DFT results

RPA, on RPBE's structures run on Ti8ON3 in Cmmm, no. 65, (100)-oriented surface, sites: 2 finished: adsorption energy of CO in the RPA = -2.22 eV